Calculated properties

According to HSE, P on Si's site with added H near the interface of HfO2/SiO2 on Si0.75Ge0.25(001) strained to Si (7.3 Å into the Si0.75Ge0.25 from interface 1, the upper (001) face of Si0.75Ge0.25 against SiO2) (remark: one site in one model; one charge is only metastable; the passivant doesn't stay bonded at the defect; its depth differs with its charge; this method missed its lab check) has a transition level above valence band of Si0.75Ge0.25 (+1/0) of -0.09 eV.
According to HSE06 on r²SCAN geometries, an In atom (bonded to 5 O and 1 H; to 6 O without the defect; 1.98 Å from the defect) at an O vacancy holding two H (charge +2; as one H on metal and a hydroxyl; the missing O was bonded to 1 In and 2 Ga; nearest metals Ga at 1.9 Å, In at 2.2 Å, Ga at 2.5 Å, Ga at 2.8 Å and Ga at 3.6 Å) in amorphous In-Ga oxide (In:Ga = 1:2) (remark: such values missed their lab check, which had only other elements; a learned potential made the glass) has a quadrupole coupling C_Q of ¹¹⁵In of -133 MHz.